C4H3Cl2NS (P21/c), at 1.5 GPa by LDA => hole mass (harmonic mean over directions) 1.993 m_e
Ge1 Se2 (Fdd2), +3.6% shear strain between [100] and [010] by PBEsol => hole mass (harmonic mean over directions) 3.627 m_e, energy relative to the unstrained cell 1.409 meV/atom, shear stress 0.429 GPa
K4ThS4 (C2/m) by PBEsol (remark: doubtful) => hole mass (harmonic mean over directions) 1.733 m_e
Al2GeSe (I-42d), -2.4% biaxial strain in the (001) plane, other dimensions held by r2SCAN+D3(BJ) => hole mass (harmonic mean over directions) 0.476 m_e, energy relative to the unstrained cell 13.44 meV/atom, mean in-plane stress, positive in tension -3.920 GPa
Ge1 H6 Sr1 (Fm-3m) by rev-vdW-DF2 (remark: doubtful) => hole mass (harmonic mean over directions) 0.895 m_e
In3Ga4AlP8 (Pm), +4.5% shear strain between [100] and [010] by LDA => hole mass (harmonic mean over directions) 0.186 m_e
alpha-B (R-3m), +1.6% biaxial strain in the (11-20) plane by r2SCAN => hole mass (harmonic mean over directions) 0.282 m_e, energy relative to the unstrained cell 6.171 meV/atom, mean in-plane stress, positive in tension 8.542 GPa; vs expt.: unstrained B (β-rhombohedral, R-3m): hole mass 1.8 m_e
O6 Se1 Y2 (I-42m) by r2SCAN (remark: doubtful: two programs disagree under PBEsol) => hole mass (harmonic mean over directions) 1.891 m_e
Ge1 Pd1 S1 (Pca21), -0.75% biaxial strain in the (010) plane by PBEsol (remark: doubtful: the gap is so narrow that the bands may be inverted) => hole mass (harmonic mean over directions) 0.369 m_e
C30H20 (P-1), at 1 GPa by rVV10 (remark: doubtful) => hole mass (harmonic mean over directions) 5.585 m_e
Pb2 S1 Te4 Zn3 (R3m) by r2SCAN => hole mass (harmonic mean over directions) 0.335 m_e
C16H10HgN4O2 (P-1), at 1.5 GPa by rVV10 => hole mass (harmonic mean over directions) 1.391 m_e